Simulation summary

| compound | space group | case | functional | remark | relative energy per 16-atom cell (above its nonmagnetic state) [eV] |
|---|---|---|---|---|---|
| hexagonal Al3Ir | P6_3/mmc | freestanding [0001]-oriented nanowire, 0.63 nm in diameter,, wire stoichiometry Al12Ir4, 16-atom 1D unit cell, alternative spin state, summed moment 0.3 μB/cell, max. local moment 0.12 μB | r²SCAN | partly reconstructed from the ideal cut | -0.007 |